| Compound | Symmetry | Method | Magnetization M [μB per atom] |
|---|---|---|---|
| KAcFe2O6 | Fm-3m | r2SCAN+U | 0.80 |